DFT results

According to ωB97M-V//ωB97X-D3(BJ), gaseous AsMe2(NEt2) (name: (diethylamino)dimethylarsine) has a contribution of nitrogen 2p atomic orbitals to the molecular orbital that loses an electron on vertical ionization of 68 %, a contribution of carbon 2p atomic orbitals to the molecular orbital that loses an electron on vertical ionization of 15 %, a contribution of hydrogen 1s atomic orbitals to the molecular orbital that loses an electron on vertical ionization of 9 % and an RMS radius of the orbital vacated by vertical ionization of 1.7 Å.